ThTa2O7 in C2/m; HSE06, of the electrons alone, at long wavelengths; birefringence 0.137; refractive index 2.151
Mg3Nb6O11 in P-3m1; r2SCAN, of the electrons alone, at long wavelengths; birefringence 0.550; refractive index 2.608
BaCd(CO3)2 in R-3; r2SCANh, of the electrons alone, at long wavelengths; birefringence 0.171; refractive index 1.657
YAgS2 in R3m; HSE06+D3, of the electrons alone, at long wavelengths; birefringence 0.052; refractive index 2.429